Calculated properties

Crystal	System	Theory	r(W-Cl) at the TS, bond formed [Å]	W–Cl distance at the saddle point, shorter of two bonds broken by the reaction [Å]	r‡(W-Cl), longer of two cleaved bonds [Å]	Lower bound on the barrier's imaginary frequency along the reaction coordinate at the transition state [cm⁻¹]
W(110) with 5.3 Cl per nm² on its terrace	etch step *WOCl + *Cl → WOCl2(g) (the W is an adatom, and takes Cl from the terrace), 1.13 nm² cell	r2SCAN+rVV10	2.58	3.30	4.82	56